DFT results

formula & system & method & vacuum work function [eV] \\
\hline
D0a NbPt3 & (021) surface & r2SCAN & 5.0 \\